Computed values

We ran r2SCAN+rVV10 on C22H18CuEr2N2O18 [P-1] and found that its compression modulus is 22 GPa.
We ran r2SCAN+rVV10 on RbHg5Cl11 [C2/m] and found that its theoretical smallest direct gap is 3.28 eV and its bandgap calculated with spin–orbit coupling (SOC) is 2.99 eV.
When CsHfPS5 [P-1] is calculated with r2SCAN + spin-orbit coupling, the r2SCAN E_g w/ SOC is 2.34 eV.
When KTlIn2Cl8 [I-4] is calculated with hybrid DFT (HSE06), the theoretical energy gap is 4.62 eV.
We ran DFT (r2SCAN) on Rh4Ir3Zn [C2/m] and found that its reflectance at 450 nm is 73 %, its reflectance at 550 nm is 77 %, its reflectance at 633 nm is 78 % and its reflectance at 650 nm is 78 %.
We ran r2SCAN+rVV10 on PtSe2O5 [C2/c] and found that its modulus of elasticity in shear is 14.8 GPa, its elastic modulus (E) is 37.6 GPa, its Poisson's ratio (μ) is 0.27, its mass density is 6.22 g/cc, its bulk modulus B is 27.1 GPa and its universal anisotropy index A^U is 4.3.
When La4PdGa3 [Pmm2] is calculated with DFT (r2SCAN), the average Bader volume of La is 26.3 Å^3, the average Bader volume of Pd is 28.2 Å^3 and the average Bader volume of Ga is 28.3 Å^3.
When Na2CuMgCl5 [Cmc21] is calculated with DFT (r2SCAN), the ΔE(VB1–VB2) is 0.00 eV.
We ran r2SCAN+rVV10 on AgAm2Cl8 [C2/m] and found that its μ_0M is 0.49 T and its spin polarisation at the Fermi level is 100 %.
When RuPdAl2 [P4/mmm] is calculated with DFT (r2SCAN), the distance between the nearest palladium and aluminum atoms is 2.60 Å and the distance between the nearest ruthenium and aluminum atoms is 2.60 Å.
We ran r2SCAN+rVV10 on C10H12CuN8S2 [P21/c] and found that its effective density of states in the valence band at 300 K is 7.1e+20 cm⁻³, its splitting between the top valence band and the next same-spin band is 0.00 eV and its splitting between the highest spin-up and highest spin-down valence states is 0.04 eV.
When Tl2AgMnBr6 [R-3] is calculated with hybrid DFT (HSE06), the theoretical energy gap is 0.00 eV.
When PdGe2 [Cmce] is calculated with DFT (r2SCAN), the ΔH_f is -0.14 eV per atom.
We ran DFT (r2SCAN) on PtI2Cl2 [Cmmm] and found that its r²SCAN energy gap without spin-orbit interaction is 0.48 eV.
When BaI2·2H2O [C2/c] is calculated with hybrid DFT (HSE06), the theoretical smallest direct gap is 4.84 eV, the bandgap calculated with spin–orbit coupling (SOC) is 4.57 eV and the theoretical direct gap E_g,dir with spin-orbit coupling included is 4.57 eV.
We ran DFT (r2SCAN) on TaMnFeSi [F-43m] and found that its conduction-band effective mass is 0.32 m_e.
When MgRuZn2 [P4/mmm] is calculated with DFT (r2SCAN), the Re ε_r at 633 nm wavelength is 1.4 and the imaginary part of the dielectric function at 633 nm is 11.
We ran DFT (r2SCAN) on Ga4Al2Bi [C2/m] and found that its elastic stiffness constant C44 is 14.8 GPa, its elastic stiffness constant C55 is 6.6 GPa, its elastic stiffness constant C66 is 13.8 GPa, its elastic stiffness constant C15 is -12.1 GPa, its elastic stiffness constant C25 is -8.6 GPa and its elastic stiffness constant C35 is -7.9 GPa.
When AcAu3Si [I4mm] is calculated with DFT (r2SCAN), the 400–700 nm absorption cross section per volume of a sphere in water in the small-particle limit is 28 μm²/μm³ and the 700–1350 nm absorption cross section per volume of a sphere in water in the small-particle limit is 3.5 μm²/μm³.
We ran DFT (r2SCAN) on RhPt7 [Fm-3m] and found that its average partial charge on rhodium by Bader partitioning is 0.28 e and its average partial charge on platinum by Bader partitioning is -0.04 e.
We ran r2SCAN+rVV10 on ZnAl2Cl8 [C2/m] and found that its average partial charge on zinc by Bader partitioning is 1.24 e, its average partial charge on aluminum by Bader partitioning is 2.46 e and its average partial charge on chlorine by Bader partitioning is -0.77 e.
When Sc5Cu4Ag [P4/mmm] is calculated with DFT (r2SCAN), the free-carrier plasma energy without interband screening is 5.04 eV, the lowest principal unscreened plasma frequency is 4.71 eV, the ħω of the lowest plasmon is 12.56 eV, the LSPR quality factor −ε′/ε″ (λ = 633 nm) is 0.45, the percentage of solar radiation absorbed by an opaque slab is 40 % and the luminous transmittance of a 10 nm thick film is 53 %.
We ran r2SCAN+rVV10 on C26H16N8O4 [P-1] and found that its conduction-band effective mass is 4.60 m_e.
We ran DFT (r2SCAN) on Pd4Cu3Zn2 [P-3m1] and found that its elastic stiffness constant C11 is 264 GPa, its elastic stiffness constant C12 is 129 GPa, its elastic stiffness constant C13 is 107 GPa, its elastic stiffness constant C33 is 263 GPa, its elastic stiffness constant C44 is 38.1 GPa and its elastic stiffness constant C14 is -38.0 GPa.